{"compound": "orthorhombic ScPtCu", "space_group": "Cmcm, orthorhombic", "method": "PET-OMat-S (machine-learned potential)", "wavenumber of the lowest-lying optical phonon at the Brillouin zone centre (negative if imaginary) [cm⁻¹]": 83.01}
{"compound": "cubic PtAl3", "space_group": "Pm-3m, cubic", "method": "LDA", "theoretical band gap [eV]": 0.00}
{"compound": "rhombohedral In2Al2P3As", "space_group": "R3m, rhombohedral", "system": "+2% uniaxial strain along [0001]", "method": "PBEsol", "theoretical band gap [eV]": 0.75}
{"compound": "tetragonal NaBTiO4", "space_group": "I-4, tetragonal", "method": "PBEsol+SOC", "theoretical minimum direct band gap [eV]": 4.202}
{"compound": "cubic Si4C3Ge", "space_group": "P-43m, cubic", "system": "at 8 GPa", "method": "TASK", "D(E) averaged from about 0.2 eV below to about 0.2 eV above EF [states/eV per atom]": 0.122}
{"compound": "low quartz (SiO2)", "system": "-2% biaxial strain in the (0001) plane", "method": "r2SCAN", "(0001) out-of-plane strain [%]": 0.512}
{"compound": "Zr4AuAg", "space_group": "P4/mmm", "method": "r2SCAN", "formation energy from the elements [eV atom⁻¹]": -0.28}
{"compound": "monoclinic As2SeSCl2", "space_group": "Pm, monoclinic", "method": "r2SCAN+D3(BJ)", "largest normal-mode wavenumber at the simulation cell's Brillouin-zone center [cm⁻¹]": 337.6}
{"compound": "trigonal Sr2CdI6", "space_group": "P-31m, trigonal", "method": "LDA", "V/N [Å³/atom]": 39.4}
{"compound": "monoclinic Zr2TiS5Se", "space_group": "Cm, monoclinic", "method": "rVV10", "remark": "without LO-TO splitting", "ω_max(Γ) [cm⁻¹]": 322}
{"compound": "hexagonal ZrNb5N6", "space_group": "P-6m2, hexagonal", "method": "HSE06", "remark": "doubtful: it includes the strain energy of another functional's geometry", "formation energy from the elements [eV atom⁻¹]": -1.33}
{"compound": "rhombohedral NaScCu2Cl6", "space_group": "R-3, rhombohedral", "method": "PBEsol", "Debye temperature from elastic constants [K]": 207.2}
{"compound": "hexagonal BN", "system": "+1.2% biaxial strain in the (0001) plane", "method": "rev-vdW-DF2", "theoretical band gap [eV]": 4.07, "measured": "unstrained BN (h-BN, P63/mmc): band gap = 5.97 eV (approximate)"}
{"compound": "orthorhombic V4WRu", "space_group": "Cmmm, orthorhombic", "system": "-3% biaxial strain in the (001) plane, other dimensions held", "method": "HSE06", "theoretical band gap [eV]": 0.00}
{"compound": "tetragonal SrAg2S2", "space_group": "I41/amd, tetragonal", "method": "PBEsol", "remark": "without LO-TO splitting", "ω_max(Γ) [cm⁻¹]": 349}
{"compound": "trigonal SrSc2HfO6", "space_group": "P-3m1, trigonal", "method": "PET-OMAD-S (machine-learned potential)", "G_VRH [GPa]": 52.84, "Hill-averaged Young's modulus [GPa]": 141.6, "elastic constant C11 [GPa]": 209.7, "elastic constant C12 [GPa]": 103.2, "elastic constant C13 [GPa]": 115.0, "elastic constant C33 [GPa]": 253.8}
{"compound": "AlGe2Sb", "space_group": "I-42d", "system": "on the lattice of GaGe2Sb", "method": "SevenNet-l3i5 (machine-learned potential)", "remark": "without LO-TO splitting", "ω_max(Γ) [cm⁻¹]": 305}
{"compound": "8H-ZnS", "space_group": "P63mc", "system": "+1.6% biaxial strain in the (11-20) plane, other dimensions held", "method": "vdW-DF-C09", "E_strain [meV/atom]": 5.981, "half-trace of the in-plane stress tensor (compression negative) [GPa]": 2.751}
{"compound": "monoclinic ScMo5", "space_group": "C2/m, monoclinic", "system": "at 6 GPa", "method": "MACE-MPA-0 (machine-learned potential)", "wavenumber of the lowest-lying optical phonon at the Brillouin zone centre (negative if imaginary) [cm⁻¹]": 133.3}
{"compound": "BaCu3Si", "space_group": "R3m", "method": "LDA", "formation energy from the elements [eV atom⁻¹]": -0.07}
{"compound": "monoclinic Pb4Se2STe", "space_group": "Pm, monoclinic", "method": "r2SCAN", "remark": "doubtful: it relaxed to a cell whose proportions differ from the given one's by over 8%", "electron band mass [m_0]": 0.47}
{"compound": "Ti3Se4Te2", "space_group": "P3m1", "system": "on the lattice of Hf3Se4Te2", "method": "HSE06+D3(BJ)", "D(E) averaged from about 0.2 eV below to about 0.2 eV above EF [states/eV per atom]": 0.192}
{"compound": "trigonal Cd2OS", "space_group": "P3m1, trigonal", "method": "PBEsol+D3(BJ)", "V/N [Å³/atom]": 19.5}
{"compound": "tetragonal TaTiSi", "space_group": "I4/mmm, tetragonal", "method": "HISS", "wavenumber of the lowest-lying optical phonon at the Brillouin zone centre (negative if imaginary) [cm⁻¹]": 101.1}